## interstitial H near the interface of amorphous Al2O3 on amorphous SiO2, 4.3 Å into the amorphous SiO2 from interface 2, bonded to 1 O at charge +1, bonded to 1 Si at charge -1
hybrid DFT (HSE06) results
remark: one site in one model; its depth differs with its charge; this method missed its lab check
ε(+1/-1) − E_VBM, a-Al2O3: 4.10 eV
thermodynamic transition level (+1/-1), energy below the conduction band minimum of amorphous Al2O3: 1.34 eV
ε(+1/-1) − E_VBM, a-SiO2: 4.59 eV
thermodynamic transition level (+1/-1), energy below the conduction band minimum of amorphous SiO2: 2.88 eV